DFT results

AuVNb2 [No. 123]; r2SCAN; calculated band gap: 0.00 eV
In6Mg5Sr [No. 65]; HSE06; calculated band gap: 0.00 eV
ZnCo3 [No. 166], (10-10) face, 5.8 Å film; HSE06; calculated band gap: 0.00 eV
Sb4As2Te3Se [No. 8]; vdW-DF2; calculated band gap: 0.00 eV